First-principles data

Re1 Se1 Te3 Ti1 (P3m1) by rVV10 → E_f -0.20 eV/atom
Ge1 S3 Sb1 (R-3) by HSEsol → computed band gap 0.83 eV